Simulation summary

We ran r²SCAN on rhombohedral HfLuN<sub>2</sub> in R-3m, No. 166 and found that its minimum principal-axis plasma energy ħω_p,min is 6.64 eV, its planar-surface α<sub>s</sub> is 25 %, its plasmonic FOM (−Re ε/Im ε) at 633 nm is 5.11, its reflectance (633 nm) is 87 %, its reflectance difference between polarizations at 633 nm is 4 points and its ω<sub>p</sub>,mid/ω<sub>p</sub>,max (principal values) is 0.97.
We ran r²SCAN+rVV10 on orthorhombic CrSrTe<sub>2</sub> in Cmcm, No. 63 and found that its effective hole mass m<sub>h</sub>* along the direction of largest mass is 0.65 m_e, its energy separation between the highest and second-highest valence bands at the VBM k-point is 0.16 eV, its smallest vertical gap to the next band up among states near the conduction band edge is 0.27 eV and its minimum energy spacing between the highest and second-highest valence bands near the band edge is 0.00 eV.
When NaTlAg2Cl4 in Pmmm is calculated with r²SCAN, the high-frequency relative permittivity is 3.91, the lowest optical phonon frequency is -88 cm⁻¹ and the ω<sub>max</sub>(Γ) with LO–TO splitting is 254 cm⁻¹.
We ran r²SCAN on orthorhombic AgNaSe in Pca2<sub>1</sub>, No. 29 and found that its effective mass of electrons is 0.21 m_e.
We ran HSE06 on tetragonal HfMgCs<sub>2</sub>O<sub>4</sub> in I-4, No. 82 and found that its computed minimum vertical gap between the valence and conduction bands is 5.16 eV.
When orthorhombic Mg<sub>2</sub>BaSe<sub>2</sub>S in Cmc2<sub>1</sub>, No. 36 is calculated with r²SCAN, of the electrons alone, at long wavelengths, the n is 2.028 and the double refraction is 0.019.
We ran PBEsol on tetragonal Ti<sub>2</sub>CsSb<sub>2</sub>H in P4/mmm, No. 123 and found that its electrical resistivity at 300 K is 27 μΩ·cm.
We ran Boltzmann equation in r²SCAN, with P's mass set to 181 on monoclinic LiCs<sub>2</sub>PS<sub>4</sub> in C2/c, No. 15 (temperature: 300, mass of: P, mass: 181.0) and found that its relative coherence contribution to the lattice thermal conductivity at 300 K (BTE, r2SCAN, one element's mass changed) is 19 %, its r2SCAN BTE 4ph share of heat-carrying phonon scattering at T = 300 K with mass substitution on one element is 18 % and its Λ<sub>50</sub> at 300 K (phonon BTE, r2SCAN, mass of one element changed) is 8.0 nm.